compound  case  functional  remark  C_Q (e²qQ/h) of ¹¹⁵In [MHz]  EFG asymmetry parameter η
low-density amorphous InGaZnO4 (5.53 g/cm³)  In atom (with a share of the trapped electrons; neighbours O at 2.08, 2.26, 2.28, 2.37 and 2.38 Å; nearest metal Ga at 2.72 Å; 1.91 Å from the defect) at an O vacancy (charge 0; the missing O was bonded to 2 In and 2 Ga; nearest metals Ga at 1.8 Å, In at 1.9 Å, Ga at 2.4 Å, In at 2.6 Å and Ga at 3.4 Å)  LAK on r2SCAN geometries  such values missed their lab check, which had only other elements; a learned potential made the glass; the sign means little, as η is near 1  186  0.89